ordered Cs0.5Li0.5Pb (I-42d, tetragonal) by HSE06 -> computed direct band gap 0.67 eV
Li2SiO3 (Aem2, orthorhombic) by r²SCAN -> ρ_calc 2.48 g/cm³, energy relative to the most stable decomposition products 21 meV atom⁻¹, cohesive energy 5.44 eV atom⁻¹; vs experiment: Li2SiO3 (Cmc21): density = 2.52 g/cm³ (298 K)
P (Im-3m, cubic) by r²SCAN+rVV10 -> ρ_calc 3.62 g/cm³, cohesive energy 2.70 eV atom⁻¹, N(EF) 0.446 per eV per atom; vs experiment: P (phase not stated): cohesive energy = 316 kJ/mol, or 3.28 eV per atom (atomisation enthalpy); P (white (cubic), I-43m): density = 1.82 g/cm³
YbMnB4 (Cmmm) by r²SCAN -> atomic volume 9 A^3/atom